Simulation summary

crystal & case & functional & result \\
\hline
clean Al(111) + 4.8 F/nm² & recoil ejection of F from the surface, kick along the outward normal to the F atom, which has 1 F-Al bond to the surface and is outermost, 0.83 nm² cell at 0 K, one trajectory after a recoil of 8.143 eV & r2SCAN molecular dynamics & pull-back force on F at 6.19 fs 4.73 eV/Å; pull-back force on F at 13.65 fs 3.58 eV/Å; pull-back force on F at 21.34 fs 2.60 eV/Å; pull-back force on F at 32.72 fs 1.03 eV/Å; pull-back force on F at 46.11 fs 0.40 eV/Å; pull-back force on F at 58.33 fs 0.24 eV/Å \\
Si(111) with one Si-Cl bond per outermost atom, of which 0.9 per nm² are converted to Si-F & recoil ejection of F from the surface, kick along the outward normal to the F atom, which has 1 F-Si bond to the surface and lies 0.46 Å below the highest atom, 1.15 nm² cell at 0 K, one trajectory after a recoil of 6.7 eV & r2SCAN molecular dynamics & pull-back force on F at 6.87 fs 4.14 eV/Å; pull-back force on F at 15.3 fs 3.05 eV/Å; pull-back force on F at 24.22 fs 2.19 eV/Å; pull-back force on F at 37.98 fs 0.96 eV/Å; pull-back force on F at 55.1 fs 0.39 eV/Å; pull-back force on F at 71.22 fs 0.20 eV/Å \\